First-principles data

* Ir2BaP2 (I4/mmm), neutral phosphorus vacancy defect, 25-atom supercell, referenced to the pure elements: PBEsol formation enthalpy 2.25 eV